Simulation summary

According to r2SCAN with HSE06 band edges, Pd on Zr's site in monoclinic ZrO2 (space group P21/c) (with the pure elements as reservoirs) (remark: not checked against measurements) has a ΔH_f (E_F = E_VBM + E_g/2) of 10.73 eV and a lowest-formation-energy charge state at midgap of -2 e.

At the rev-vdW-DF2 with HSE06 band edges level, As-site Ga in monoclinic arsenic selenide (space group P21/c) (Wyckoff 4e, CN = 3 (Se), ⟨d⟩ = 2.42 Å, μ = μ(pure element) for each species) (remark: not checked against measurements) shows a ΔH_f (E_F = E_VBM + E_g/2) of -0.48 eV and a lowest-formation-energy charge state at midgap of 0.00 e.

At the r2SCAN+rVV10 with HSE06 band edges level, a Cr interstitial in rhombohedral molybdenum disulphide (chemical potentials referenced to the elemental phases) (remark: a lower state may be missing; not checked against measurements) shows a ΔH_f (E_F = E_VBM + E_g/2) of 0.86 eV and a lowest-formation-energy charge state at midgap of 1 e.

At the r2SCAN with HSE06 band edges level, As on Al's site in GaAl7N8 (space group Cm) (an ordered alloy, on the 2a site with 4 N neighbours at a mean 1.90 Å, with the pure elements as reservoirs) (remark: not checked against measurements) shows a ΔH_f (E_F = E_VBM + E_g/2) of 5.57 eV and a lowest-formation-energy charge state at midgap of 2 e.

At the rev-vdW-DF2 with HSE06 band edges level, interstitial O in alpha-Si3N4 (space group P31c) (with the pure elements as reservoirs) (remark: a lower state may be missing; not checked against measurements) shows a ΔH_f (E_F = E_VBM + E_g/2) of 0.24 eV and a lowest-formation-energy charge state at midgap of -2 e.

According to rev-vdW-DF2 with HSE06 band edges, In on Al's site in YAG (Y3Al5O12) (space group Ia-3d) (on the 16a site with 6 O neighbours at a mean 1.92 Å, with the pure elements as reservoirs) (remark: not checked against measurements) has a ΔH_f (E_F = E_VBM + E_g/2) of 4.53 eV and a lowest-formation-energy charge state at midgap of 0.00 e.

At the hybrid DFT (HSE06) level, a H interstitial in zinc-blende indium antimonide (space group F-43m) (chemical potentials referenced to the elemental phases) (remark: an unsure finite-size correction; not checked against measurements) shows a ΔH_f (E_F = E_VBM + E_g/2) of 0.93 eV, a lowest-formation-energy charge state at midgap of 1 e and a formation energy at the VBM for charge state +1 of 0.75 eV.

According to r2SCAN with HSE06 band edges, a Cr interstitial in corundum-type gallium(III) oxide (chemical potentials referenced to the elemental phases) (remark: a lower state may be missing; an unsure finite-size correction; not checked against measurements) has a ΔH_f (E_F = E_VBM + E_g/2) of -1.22 eV and a lowest-formation-energy charge state at midgap of 3 e.